First-principles data

We ran PBEsol on GaHf4Ni (112) [#124] (non-spin-polarized) and found that its work function φ is 3.88 eV.
When ditantalum silicide (012) [#70] is calculated with r²SCAN, the work function φ is 4.21 eV.
When Ag5TlY6 (010) [#65] is calculated with r²SCAN, the work function φ is 3.39 eV.
We ran r²SCAN on AlAu5Cu2 (010) [#55] and found that its work function φ is 4.67 eV.
When the (10-10) surface of MoTe [P63/m] is calculated with PBEsol, the work function φ is 4.89 eV.
We ran LDA on AlC2Nb3 (10-10) [#194] and found that its work function φ is 4.22 eV.
We ran r²SCAN on Ac2Ca5 (107) [#139] and found that its work function φ is 3.01 eV.
We ran r²SCAN on the (103) surface of Sc3As2S [Immm] and found that its work function φ is 3.44 eV.